Calculated properties

At the r2SCAN+rVV10 level, the reaction RuO4 → RuO3* + O* at a full inhibitor layer of diethyl sulfide (bound by Et2S → C2H5S* + C2H5*; 2.5 per nm²), less one molecule per cell, on clean Ru(0001) surface (1.57 nm² surface unit cell) (remark: not checked against measurements; from a constrained structure, not a true saddle; the inhibitors move aside, over an unknown barrier) shows a transition-state energy (relative to the separated reactants) of -4.94 eV and a shift of the transition-state energy by the inhibitor (inhibited less uninhibited surface, each at its best site) of 0.32 eV.
According to r2SCAN+rVV10, the reaction OH* + Si(OH)(OtBu)3 → C12H27O4Si* + H2O (Si(OH)(OtBu)3 = tris(tert-butoxy)(hydroxy)silane) at a full inhibitor layer of (dimethylamino)trimethylsilane (bound by SiMe3(NMe2) + H* → SiC3H9* + C2H7N; 0.7 per nm²) on methylated a-SiO₂ representing SiOCH, with surface densities of 2.8 nm⁻² for Si-CH₃ and 1.4 nm⁻² for OH (1.45 nm² surface unit cell) (remark: not checked against measurements; one patch of a glass that a learned potential made; the slab may have a lower form) has a transition-state energy (relative to the separated reactants) of 0.89 eV, an activation barrier (from the adsorbed state) of 1.83 eV, a shift of the transition-state energy by the inhibitor (inhibited less uninhibited surface, each at its best site) of 0.50 eV, a reaction energy (from the separated reactants to the adsorbed products) of 0.47 eV and a reaction energy (from the separated reactants to the separated products) of 0.31 eV.
According to HSE06-D3(BJ)//r2SCAN+rVV10, the reaction Ru(tmm)(CO)3 → Ru(tmm)(CO)2* + CO (Ru(tmm)(CO)3 = tricarbonyl(trimethylenemethane)ruthenium) at a full inhibitor layer of butanethiol (bound by BuSH + OH* → C4H9S* + H2O; 5.8 per nm²), less one molecule per cell, on hexagonal-phase La₂O₃(0001) hydroxylated to 10.0 OH groups/nm² (1.20 nm² surface unit cell) (remark: not checked against measurements; from a constrained structure, not a true saddle; the slab has a lower form; the surface has many forms, and lower ones may exist) has a transition-state energy (relative to the separated reactants) of 3.34 eV, an activation barrier (from the adsorbed state) of 3.97 eV and a shift of the transition-state energy by the inhibitor (inhibited less uninhibited surface, each at its best site) of 2.69 eV.
At the rev-vdW-DF2//r2SCAN+rVV10 level, the reaction O-H* + Hf(NO3)4 → O-Hf(NO3)3* + HNO3 at a full inhibitor layer of (dimethylamino)trimethylsilane (bound by SiMe3(NMe2) + H* → SiC3H9* + C2H7N; 2.5 per nm²) on a-HfO₂ with a surface OH coverage of 6.7 per nm² (1.19 nm² surface unit cell) (remark: not checked against measurements; from a constrained structure, not a true saddle; one patch of a glass that a learned potential made) shows a transition-state energy (relative to the separated reactants) of 0.68 eV, an activation barrier (from the adsorbed state) of 1.24 eV and a shift of the transition-state energy by the inhibitor (inhibited less uninhibited surface, each at its best site) of 1.82 eV.
According to rev-vdW-DF2//r2SCAN+rVV10, the reaction Mo(CO)6 → Mo(CO)5* + CO* at a full inhibitor layer of butylamine (bound by BuNH2 → C4H10N* + ½ H2; 5.6 per nm²) on bare TiN(100) (1.78 nm² cell) (remark: not checked against measurements; from a constrained structure, not a true saddle) has a transition-state energy (relative to the separated reactants) of 4.08 eV and a shift of the transition-state energy by the inhibitor (inhibited less uninhibited surface, each at its best site) of 4.65 eV.
At the rev-vdW-DF2//r2SCAN+rVV10 level, the reaction C2H2N3* + H2 → triazole + H* at a full inhibitor layer of 1,2,4-triazole (bound by triazole → C2H2N3* + ½ H2; 5.4 per nm²) on clean Cu(111) surface (1.48 nm² surface unit cell) (remark: r2SCAN+rVV10 missed its lab check on layers' densities and losses; a higher saddle may lie on the way; a lower path may exist; an unconfirmed saddle) shows a transition-state energy (relative to the separated reactants) of 0.95 eV and a largest barrier from a minimum on the path itself of 0.68 eV.
According to rev-vdW-DF2//r2SCAN+rVV10, the reaction MoF6 → MoF6* (between the inhibitors) at a full inhibitor layer of trimethoxy(propyl)silane (bound by Si(nPr)(OMe)3 → SiC5H13O2* + CH2O* + ½ H2; 2.0 per nm²) on clean Mo(110) surface (1.54 nm² surface unit cell) (remark: not checked against measurements; the top may be a constrained point on the way into the layer) has a transition-state energy (relative to the separated reactants) of -1.40 eV.
At the rev-vdW-DF2//r2SCAN+rVV10 level, the reaction MoCl5 → MoCl4* + Cl* at a full inhibitor layer of butanal (bound by butanal → C4H7O* + ½ H2; 5.4 per nm²) on clean Pt(111) surface (1.67 nm² surface unit cell) (remark: not checked against measurements; the inhibitors move aside, over an unknown barrier; the reference layer relaxed to a lower form) shows a transition-state energy (relative to the separated reactants) of 1.10 eV and a shift of the transition-state energy by the inhibitor (inhibited less uninhibited surface, each at its best site) of 3.46 eV.